First-principles data

When an isolated sheet of BiSbSe3 is calculated with LDA (remark: doubtful), the ionization energy is 5.94 eV.